compound  functional  result
a Σ5(310) grain boundary in Mo with O in hole 1 and C in hole 3 and C for its tight atom  r2SCAN  energy of segregation per defect -1.78 eV; GB excess volume 1.31 angstrom; specific resistance 2.623 fΩ m²
copper Σ5(210) boundary with an interstitial sulfur impurity at site #1  r2SCAN  energy of segregation per defect -1.25 eV; GB energy -0.39 J m⁻²; GB excess volume 1.34 angstrom
Cu Σ11(113) GB + C_i (site 1, 3× supercell)  HSE06 (VASP, on a learned potential's structure, coarse mesh)  energy of segregation per defect -0.54 eV
a (10-11) grain boundary in Ru with S for its roomy atom  LDA (Quantum ESPRESSO, on a learned potential's structure, mesh ang: 32)  energy of segregation per defect -0.49 eV; GB energy 0.0500 J m⁻²